Computed values

## ordered Sr0.8Ca0.2O (I4/m, No. 87)
rigid-ion Morse (force field) results
volume: 16.3 Å^3/atom

## Mg3S2Te (P-3m1, No. 164)
HSE results
length of lattice vector a: 3.847 Å
unit-cell edge length c: 18.88 Å
density: 3.633 g/cm³
⟨dNN⟩: 2.706 Å
d_min(Mg–first shell): 2.655 Å
maximum distance from Mg to its first-shell neighbors: 2.864 Å

## Si7C (Pm, No. 6), under an applied pressure of 2.5 GPa
GGA-PBEsol results
electronic DOS in a window of about ±0.2 eV centered on the Fermi energy: 0.101 states/eV per atom

## Hf2CoCu3Al2 (P3m1, No. 156), +0.8% uniaxial strain parallel to [11-20]
MACE-MPA-0 (machine-learned potential) results
volume: 15.1 Å^3/atom

## RbVBr3 (P63/mmc, No. 194), -1.5% uniaxial strain parallel to [1-100]
r²SCAN results
average Poisson strain: 0.346 %

## Ti2Cu3 (P4/nmm), +3.6% biaxial strain in the (001) plane
r²SCAN results
length of lattice vector a: 3.230 Å
unit-cell edge length c: 13.52 Å
density: 6.743 g/cm³
⟨dNN⟩: 2.603 Å
d_min(Cu–first shell): 2.588 Å
maximum distance from Cu to its first-shell neighbors: 3.230 Å
expt.: unstrained Ti2Cu3 (Ti2Cu3 type, P4/nmm): a = 3.137 Å

## LaY2Al3O9 (Cm)
mBJ results
computed band gap Eg: 3.58 eV

## C8H4Cr2S8P2 (Cmce, No. 64)
r²SCAN+rVV10 results
heat of formation: 0.41 eV per atom